crystal, case, theory, remark, Hf 4f7/2 core-level shift with respect to the substrate line [eV]
F-terminated m-HfO₂(1̄11) (18.3 F nm⁻²), "surface Hf atom (bonded to 4 F and 4 O; 2.2 Å below the adsorbate-free surface's top heavy atom) beside intact adsorbed SiH2(NHtBu)2, adsorption density 0.76 nm⁻²", HSE06 ΔSCF on r2SCAN+rVV10 geometries, "its lab check passed, but had no case like this; the surface is metastable, as it has a lower form; a bond of the surface opens; less sure, as electrons probably drifted into a level that the hole pulls down; less sure for a transition metal in a compound", 1.03